First-principles data

Al(C2H5)3 adsorbed on Al-terminated Al3Ta(110) precovered with 7.2 CH3 per nm², 1.4 nm² cell by optB88-vdW//rev-vdW-DF2 (remark: the same calculation in rev-vdW-DF2 missed its lab check on clean surfaces; it may split as it lands; the layer has a lower arrangement that the search missed) -> adsorbate binding energy (negative = attractive) -0.84 eV
strontium-doped Hf<sub>0.5</sub>Zr<sub>0.5</sub>O<sub>2</sub> in the polar Pca2_1 phase, Sr on 3.12% of cation sites with compensating V_O on 1.56% of O sites, epitaxially strained to the (111) plane of the polar phase at +3% biaxial strain, in its own lowest-energy orientation, single Zr<sub>16</sub>Hf<sub>15</sub>SrO<sub>63</sub> SQS by DFT (PBEsol) (remark: not checked against measurements) -> shortest pseudocubic lattice parameter 5.106 Å, pseudocubic lattice parameter b<sub>pc</sub>, with a<sub>pc</sub> ≤ b<sub>pc</sub> ≤ c<sub>pc</sub> 5.126 Å, longest cell edge in the pseudocubic setting 5.315 Å
interstitial H near the interface of Si<sub>3</sub>N<sub>4</sub> on the polar faces of GaN, 3.7 Å into the GaN from interface 1, the Ga face, (0001), of GaN against Si3N4, bonded to 1 N at charge +1, bonded to 2 Ga at charge -1, Fermi level at the VBM of GaN, against H2 molecules by r2SCAN meta-GGA (remark: one site in one model; not checked against measurements) -> defect formation energy E<sub>f</sub> for q = +1 -0.19 eV
Nb4N3 (space group I4/mmm), dissolved Pd, rich limits set by the pure elements or spontaneous vacancies, ignoring other compounds by optB86b-vdW on r²SCAN geometries (remark: the same calculation in r2SCAN missed its lab check) -> Q (V_Nb mechanism, equilibrium, Nb-rich, from the most stable site) 5.11 eV, equilibrium activation energy for diffusion by the Nb vacancy mechanism, relative to its most stable site (N-rich limit) 3.10 eV
Ir(EtCp)(CO)2 adsorbed on Ir(111) precovered with 5.6 NH per nm², periodic surface cell of 1.61 square nanometres by rev-vdW-DF2 (remark: the layer rearranges into a higher form than its reference, and a lower one may exist; an adsorbate's ring lies on the surface, and has nearly left its metal; the layer has a lower arrangement that the search missed; the search may have missed a lower arrangement of the layer) -> shortest Ir_ads–Ir_surf distance 2.59 Å, shortest adsorbate-to-substrate C–Ir bond distance 1.98 Å, longest C–C bond in the adsorbed species 1.54 Å, longest Ir-C bond length in the adsorbate 2.14 Å, longest C-O bond length in the adsorbate 1.20 Å
amorphous Ga2O3, Ga atom (bonded to 5 O; 2.10 Å from the defect) at an O vacancy (charge +2; the missing O was bonded to 4 Ga; nearest metals Ga at 2.1 Å, Ga at 2.1 Å, Ga at 2.3 Å, Ga at 2.4 Å and Ga at 3.1 Å) by LAK on r²SCAN geometries (remark: such values missed their lab check; a learned potential made the glass) -> ⁷¹Ga C_Q 18.8 MHz
α-alumina (space group R-3c), substitutional chlorine on the oxygen site paired with substitutional silicon on the aluminum site (ClO–SiAl), lowest-energy configuration for each charge state by DD-r²SCAN (remark: not checked against measurements) -> Ω<sub>rel</sub> at q = 0 18.7 Å3, formation energy sensitivity to equibiaxial tensile strain in the (001) plane for the defect with charge 0, ∂E<sub>form</sub>/∂ε -546 meV/%, strain derivative of the defect formation energy for uniaxial stress along [100] (tensile strain positive), charge state 0, minimum over defect orientations -225 meV/%, dE_f/dε for uniaxial stress ∥ [100] (ε > 0 in tension, q = 0, max. over orientations) -163 meV/%
amorphous In-Ga oxide (In:Ga = 1:2), In atom (bonded to 6 O; 3.37 Å from the defect) at interstitial H (charge -1; as H on metal; nearest metals Ga at 1.8 Å, In at 2.0 Å, In at 2.7 Å, Ga at 3.2 Å and In at 3.4 Å) by HSE06 on r²SCAN geometries (remark: such values missed their lab check, which had only other elements; a learned potential made the glass; usually not the lowest form at this charge) -> C_Q (e²qQ/h) of ¹¹⁵In -153 MHz
diffusion of the pair of substitutional Ni and a vacancy on Ti sites along the (131) twin boundary in C54 TiSi2, with a the shortest axis and c the longest by RPBE (remark: not checked against measurements) -> E<sub>seg</sub> relative to the same defect in bulk TiSi<sub>2</sub> (negative = bound) -1.34 eV
diamond-cubic germanium, sodium on a lattice site (NaGe), -3 charge state, Na relaxes to an interstitial-like position next to the vacated site by HSE06 hybrid DFT (remark: from a small supercell, whose images affect the defect strongly) -> shortest Na–Ge distance among the neighbors of Na and of its initial site 2.76 Å, sodium–germanium separation (2nd closest Ge atom neighbouring Na or its initial position) 2.76 Å, Na···Ge contact distance for the 3rd to 4th closest of the Ge atoms adjacent to Na or to its site before relaxation 2.77 Å, Na–Ge distance (5th to 6th nearest Ge among the neighbors of Na and of its initial site) 3.20 Å, interatomic distance between Na and the 7th nearest of the germanium atoms neighboring it or its starting position 3.23 Å
borophosphosilicate glass with three B and two P to 14 Si (modelled as Si28B6P4O75), reaction P-O + CH3OH → P-OCH3 + H-O of one molecule with one P-O bond, mean over 3 typical bonds by r²SCAN on r²SCAN+rVV10 geometries (remark: the same calculation in r2SCAN+rVV10 missed its lab check on reaction energies; the glass is a bond-switching model) -> reaction energy ΔE referenced to the isolated molecule and the bare glass, negative if favorable 0.37 eV
bare Rh(111), ordered monolayer of the phosphonic acid C7H9O3P (R-PO(OH)2 → RPO3H* + ½ H2, R = benzyl), 4.6 molecules per nm², 2 per cell by rev-vdW-DF2 (remark: not checked against measurements) -> per-molecule reaction energy ΔE<sub>r</sub> (from the uncoated surface and gaseous reactant, ΔE<sub>r</sub> < 0 favorable) -1.68 eV, reaction energy per unit area relative to the uncoated surface and gas-phase molecules (negative = favorable) -7.7 eV/nm², φ (uncoated substrate) 5.46 eV
ruthenium aluminide (RuAl) (space group Pm-3m), substitutional bismuth on the ruthenium site (BiRu) by r2SCAN meta-GGA (remark: not checked against measurements; may not be converged with the cell's size) -> Bi impurity formation energy, referenced to bulk Bi and bulk Ru 2.66 eV
amorphous In-Ga-Zn oxide (In:Ga:Zn = 2:3:1), O atom (bonded to 1 In, 1 Ga and 1 Zn; 2.82 Å from the defect) at an O vacancy holding one H (charge -1; as H on metal; the missing O was bonded to 3 In; nearest metals In at 1.8 Å, In at 2.3 Å, In at 2.5 Å, Zn at 2.9 Å and Ga at 3.0 Å) by HSE06 on r²SCAN geometries (remark: such values missed their lab check; a learned potential made the glass; metals trap two of the electrons, and in HSE06 such forms are almost never as stable as charge +1) -> ¹⁷O quadrupole coupling constant (C_Q) 3.12 MHz
H_i near the a-Al<sub>2</sub>O<sub>3</sub>/1L-MoS<sub>2</sub> interface, 0.3 Å into monolayer MoS<sub>2</sub> from interface 2, bonded to 1 O in charge state +1 and to 1 S in charge state -1 by HSE06+D3(BJ) (remark: one site in one model; one charge is only metastable; includes a wider rearrangement of the stack; its depth differs with its charge; this method missed its lab check; includes rebonding) -> vertical 0 → +1 transition level above the valence band maximum of monolayer MoS<sub>2</sub> 0.83 eV, relaxation energy after the vertical transition from charge 0 to +1 4.29 eV, mass-weighted structural difference between the equilibrium geometries in charge states +1 and 0 15.1 amu^½ Å
non-crystalline LaAlO<sub>3</sub>, one Kr atom, most favorable site in one cell, center to nearest glass atom 2.52 Å before insertion, shortest contact after insertion 2.76 Å for Kr–O by PBE0-D3(BJ) on r²SCAN+rVV10 geometries (remark: not checked against measurements; a learned potential made the glass) -> incorporation energy relative to the isolated gas species (negative if bound) 1.17 eV
O vacancy near the interface of SiO<sub>2</sub> on Si<sub>0.75</sub>Ge<sub>0.25</sub>(001) strained to Si, 0.9 Å into the Si0.75Ge0.25 from interface 1, total charge 0, reaction: among the atoms of Si-Si + NH3, a step that breaks N-H and forms Si-H by HISS (remark: one path at one site in one model; a more direct path may be much lower; not checked against measurements) -> forward activation energy 0.44 eV, reverse activation energy 0.98 eV
polar orthorhombic (Pca21) ZrO<sub>2</sub> with Ge on 3.12% of the cation sites and Sn on 3.12% of the cation sites, no applied stress, one SQS realization with cell contents Zr<sub>30</sub>GeSnO<sub>64</sub> by r²SCAN+rVV10 -> volume per cation 33.88 Å3, mean polar displacement of the anions from their fluorite sites 0.257 Å
interfacial P in the Rh(111)/SiO<sub>2</sub>(0001) coincidence interface (crystalline SiO<sub>2</sub>, α-quartz structure, O-terminated), 1 solute per 0.81 nm², 13:4 surface unit cell match, twist angle 13.9°, SiO<sub>2</sub> strain -1.5% and -1.5% by r2SCAN meta-GGA (remark: not checked against measurements; an idealized interface, with no sites tried inside the SiO2; a lower, rearranged form isn't counted; may depend strongly on the coverage) -> lowest segregation energy, referenced to a substitutional site in bulk Rh (negative values favour segregation) -1.74 eV
protolytic elimination of HCl from Nb(CH<sub>3</sub>)<sub>3</sub>Cl<sub>2</sub> + N<sub>2</sub>H<sub>4</sub> to form Nb(NH<sub>2</sub>NH)(CH<sub>3</sub>)<sub>3</sub>Cl in the gas phase by ωB97X-D3(BJ) -> activation entropy ΔS‡ at 298 K and 1 bar for the singlet pathway from isolated reactants -177.5 J/(mol K), ΔZPE‡ (singlet, relative to separated reactants) -5.1 kJ mol⁻¹
amorphous oxide of In and Ga in the atomic ratio 2:1, O atom (bonded to 4 In at 2.16 to 2.30 Å), quenched structure 6, no defects by LAK on r²SCAN geometries (remark: such values missed their lab check; a learned potential made the glass) -> ¹⁷O quadrupole coupling constant (C_Q) 4.00 MHz
the reaction cyclo[CCCH2CHCCHCH2CH]* + O* → cyclo[CCCHCH2CHCCHCH]* + OH* on Pt(111) by optB88-vdW//rev-vdW-DF2 (remark: not checked against measurements) -> energy change of the surface reaction, each species adsorbed on its own 0.17 eV
Nb5B6 (space group Cmmm), (111) top surface, current in that plane and perpendicular to [10-1], single crystal with fully diffuse surfaces, with the a axis shorter than b by r²SCAN + a Boltzmann size-effect model (remark: not checked against measurements; its bulk resistivity comes from a calculation that missed its lab check) -> ρ<sub>film</sub> (5 nm, 295 K) 22.5 uOhm cm, ρ<sub>film</sub> (10 nm, 295 K) 17.4 uOhm cm, ρ<sub>film</sub> (20 nm, 295 K) 14.7 uOhm cm
gaseous PH2(NEtMe), name: (ethylmethylamino)phosphine by binary-encounter-Bethe (BEB) theory on G0W0 levels//ωB97X-D3(BJ) (remark: not checked against measurements) -> total electron impact ionisation cross-section at 70 eV 15.9 Å², total electron impact ionisation cross-section at 100 eV 15.2 Å², total electron impact ionisation cross-section at 200 eV 11.8 Å², total electron impact ionisation cross-section at 500 eV 6.82 Å², total electron impact ionisation cross-section at 1000 eV 4.10 Å²
monoclinic zirconia, substitutional carbon on the oxygen site (CO), O sublattice position coordinated by 4 Zr atoms, mean separation 2.21 Å, total spin magnetization 1 μB (charge state +1), 0 μB (charge state 0), metastable state of the +1 defect by DD-r²SCAN (remark: one charge is never the lowest (negative U); the host also self-traps holes; such barriers missed their lab check, and real ones can be far lower) -> classical hole capture barrier at charge 0 from the configuration coordinate diagram 1.02 eV, hole capture barrier from Marcus theory (initial charge state 0) 0.94 eV
amorphous InGaZnO<sub>4</sub> with 6.9 OH/nm², band of the bend of OH bonded to Ga and In (the highest in wavenumber of 3 such; 2 modes per cell) at the reacting site after the step O-H* + MoO2Cl2 → O-MoO2Cl* + HCl, slab model with a cell area of 1.2 nm² by rev-vdW-DF2 (remark: not checked against measurements; one small patch, and a learned potential made the glass; the product may have lower forms) -> I<sub>IR</sub> per cell (E ⊥ surface) 4.2 km/mol
zinc blende ZnS (space group F-43m), substitutional silver on the zinc site paired with a vacancy on the zinc sublattice (AgZn–VZn), lowest-energy configuration for each charge state by r2SCAN meta-GGA (remark: not checked against measurements) -> relaxation volume in charge state -2 with the Fermi level at the valence band maximum -2.1 Å3, relaxation volume at charge -2, Fermi level at the bottom of the conduction band -20.9 Å3, minimum dE_f/dε over defect orientations for biaxial tensile strain in the (001) plane, q = -2, E<sub>F</sub> at the VBM -6 meV/%, maximum dE_f/dε over defect orientations for biaxial tensile strain in the (001) plane, q = -2, E<sub>F</sub> at the VBM 36 meV/%, lowest slope of formation energy vs. tensile strain among defect orientations, uniaxial stress along [110], charge -2, Fermi level at the valence band maximum -5 meV/%, formation energy change per unit tensile strain under [110] uniaxial stress, highest value over orientations, q = -2, E<sub>F</sub> at the valence band maximum 42 meV/%
an extra Au atom in organosilicate glass (SiCOH) with CH2 as a quarter of its bridges, charge +2, Fermi level at mid-gap, mean over cells' lowest sites by r²SCAN+rVV10 on r²SCAN geometries (remark: not checked against measurements; the glass is a bond-switching model; charge or spin leaves the guest in some cells) -> solution energy with respect to elemental bulk Au 6.68 eV, solution energy referenced to the isolated Au atom 2.86 eV
adsorbed F atom on free-standing monolayer 2H-MoS<sub>2</sub> under 2% biaxial compressive strain by HSE06 hybrid DFT (remark: such sites, shapes and spins missed their lab check) -> vertical distance of F above the outermost atomic plane, charge 0 1.69 Å, net Bader charge of F in the 0 charge state -0.55 e, net magnetic moment from spin at q = -1 0.0 μ_B, d<sub>NN</sub>(F–S), q = -1 2.46 Å, vertical distance of F above the outermost atomic plane, charge -1 1.72 Å, net Bader charge of F in the -1 charge state -0.75 e
α-cristobalite SiO2(101) with 4.9 single silanols per nm², band of the bend of OH bonded to Hf and Si (the higher in wavenumber of 2 such; one mode per cell) at the reacting site before the step Hf-O-H* + SiMe3(NMe2) → Hf-O-SiMe3* + HNMe2 (earlier: HfCl4 binds at O-H and loses Cl as HCl, then H2O replaces the grafted group's Cl with OH, releasing HCl (three times)), 1.6 nm² cell by rev-vdW-DF2 (remark: such values missed their lab check in r2SCAN+rVV10) -> harmonic frequency 978 1/cm
amorphous multicomponent oxide with In, Ga and Zn cations in a mole ratio of 3:2:1, O atom (bonded to 3 In at 2.02 to 2.10 Å), quenched structure 7, no defects by r²SCAN with semicore states (remark: such values missed their lab check; a learned potential made the glass) -> ¹⁷O quadrupole coupling constant (C_Q) 5.35 MHz
the gas-phase ligand exchange TaCl5 + In(CH3)3 → Ta(CH3)Cl4 + In(CH3)2Cl by ωB97X-D3(BJ) -> 298 K reaction entropy at 1 bar 4.8 J/(mol K), ZPE contribution to the enthalpy of reaction 2.8 kJ mol⁻¹